DFT results

## Hf4Se [I-42d]
MACE-MPA-0 (machine-learned potential) results
compression modulus: 132 GPa

## ZrTi2V6Mn3 [Immm]
MACE-MPA-0 (machine-learned potential) results
compression modulus: 168 GPa

## BeCd4S5 [I-4]
r²SCAN results
compression modulus: 67 GPa

## Y6Pd4MgGa [I4/mmm]
r²SCAN results
compression modulus: 74 GPa

## CaSn2S3 [I4/mmm]
PET-OMAD-S (machine-learned potential) results
compression modulus: 58 GPa

## MnFe5Co2Ni2 [P4mm]
PET-OMat-S (machine-learned potential) results
compression modulus: 119 GPa

## ScAgS2 [P3m1]
PBEsol results
compression modulus: 80 GPa

## CdNbVO6 [Amm2]
PET-OMAD-S+D3(BJ) (machine-learned potential) results
compression modulus: 64 GPa

## Zn4TeSe3 [I4mm]
rVV10 results
compression modulus: 26 GPa

## Hf2TaMoGe2 [Pmc21]
MACE-MPA-0 (machine-learned potential) results
compression modulus: 179 GPa

## BaSrPt2Sn6 [Amm2]
PBEsol results
compression modulus: 71 GPa

## FeCo5Al6 [Cmmm]
SevenNet-0 (machine-learned potential) results
compression modulus: 194 GPa